Within r2SCAN+SOC, ThSi2-type YSi2 is found to have an electronic DOS in a window of about ±0.4 eV centered on the Fermi energy of 0.412 states/eV per atom.

The point defect Cd_Al (site 1 of 3) in RuCu4Al10 (I4/mmm, #139) (1 in 20) was studied in r2SCAN+SOC, where its electronic DOS in a window of about ±0.4 eV centered on the Fermi energy equals 0.356 states/eV per atom.

Within HSE06, the SrSn2Te3 (0 1 0) surface (C2/m, #12) (20.5 Å film) is found to have an electron affinity χ of 4.64 eV.

Within PBEsol, the RuCuAl4 (1 0 0) surface (P4/nbm, #125) (11.9 Å film) (remark: doubtful) is found to have an electronic DOS in a window of about ±0.2 eV centered on the Fermi energy of 0.406 states/eV per atom.

Within AM05, Li2MnF5 (C2/c, #15) is found to have a largest local magnetic moment (spin contribution) of 3.552 Bohr magnetons.

ZrNb2V3Ir2 (C2) was studied in PET-MAD-S 1.6 (machine-learned potential), where its cell volume per atom equals 15.8 Å³ per atom.

Within PBEsol, the Sc5AsTe5 (1 0 0) surface (C2/m, #12) (12.0 Å film) is found to have an electronic DOS in a window of about ±0.2 eV centered on the Fermi energy of 0.578 states/eV per atom.

Within r2SCAN, the Ti2Te3 (0 0 1) surface (C2/m, #12) (17.3 Å film) is found to have an electron affinity χ of 4.40 eV.